Simulation summary

interface-adjacent H interstitial in the Al2O3/In0.5Ga0.5As(110) heterostructure, 8.0 Å into the In0.5Ga0.5As from interface 2, the lower (110) face of In0.5Ga0.5As against Al2O3, bonded to 1 As at charge +1, bonded to 1 Ga at charge -1 by TASK (remark: one site in one model; its depth differs with its charge; the same calculation in HSE06 missed its lab check) → +1/-1 trap level above the In0.5Ga0.5As valence band edge 0.57 eV
P_In near the interface of pseudomorphic In0.5Ga0.5As on InP(001), InP side of interface 1, depth 6.8 Å, 4 P first neighbours by hybrid DFT (HSE06) (remark: one site in one model; this method missed its lab check) → +2/+1 trap level above the In0.5Ga0.5As valence band edge 0.47 eV, thermodynamic transition level (+2/+1), energy below the conduction band edge of In0.5Ga0.5As 0.05 eV, +2/+1 trap level above the InP valence band edge 0.93 eV, thermodynamic transition level (+2/+1), energy below the conduction band edge of InP 0.39 eV